{"formula": "Fr2GeP2", "sg": "Ibam", "case": "Nb substituting for Ge, 25% Nb", "xc": "HSE", "calculated largest gap near EF [eV]": 0.857, "calculated E_LUMO − E_HOMO [eV]": 0.857, "net spin magnetization integrated over the cell [μB]": 1, "highest spin magnetic moment among all atomic sites [μB]": 0.590}
{"formula": "Bi3InTe6", "sg": "Cmc2_1", "xc": "HSE", "volume [Å³ per atom]": 36.0}